First-principles data

Calculations on the reaction GeCl4 → GeCl3* + Cl* (opening one of the surface's Si-Si bonds) on Si(100)-(2×1), with one Cl on each dimer atom (1.18 nm² cell) with optB88-vdW//r2SCAN+rVV10 (remark: r2SCAN+rVV10 missed its lab check on barriers; a higher saddle may lie on the way; its electronic state is in doubt; the saddle covers only part of the step) yield a surface reaction barrier starting from the adsorbed state of 1.85 eV and an ETS − E(separated reactants) of 1.45 eV. With RPBE//r2SCAN+rVV10, we obtain for the ligand transfer F* + SiCl4 → Cl* + SiFCl3, which hands Cl to a top Hf atom (originally bonded to 5 F and 3 O; already with 1 Cl in place of as many F) on fluorinated m-HfO2(-111) with 18.3 F/nm² (1.31 nm² cell) (remark: r2SCAN+rVV10 missed its lab check on barriers; a higher saddle may lie on the way; the starting surface has a lower form; the surface is metastable, as it has a lower form) an E(TS) − E(adsorbed state) of 2.30 eV, a transition-state energy vs. reactants at infinite separation of 2.64 eV, a reverse reaction barrier with the products still adsorbed of 0.69 eV and an overall energy barrier, desorption included (largest energy rise from any state to any later state) of 2.64 eV. Calculations on the reaction N-H* + RuO4 → N-RuO3(OH)* on β-Si3N4(0001) with Si-H and NH surface densities of 6.0 and 6.0 nm⁻² (1.50 nm² cell) with HSE06-D3(BJ)//r2SCAN+rVV10 (remark: r2SCAN+rVV10 missed its lab check on barriers; an electron probably moves on adsorption) yield a surface reaction barrier starting from the adsorbed state of 1.58 eV. With HSE06-D3(BJ)//r2SCAN+rVV10, we obtain for the reaction O-H* + RuCp2 → O-Ru(C5H5)* + CpH (RuCp2 = bis(cyclopentadienyl)ruthenium) on amorphous SiO2 with 4.1 OH per nm² (1.45 nm² cell) (remark: r2SCAN+rVV10 missed its lab check on barriers; one patch of a glass that a learned potential made; the adsorbed and transition states count from slightly different forms of the surface; the reference surface relaxed to a lower form; the slab has a lower form) a surface reaction barrier starting from the adsorbed state of 1.84 eV.